PET-OMat-S (machine-learned potential) run on HgMg2CdTe4 [Cm] finished: enthalpy of mixing ΔH_mix from the R3m end members HgCd3Te4 and HgMg3Te4 = 0.539 meV atom⁻¹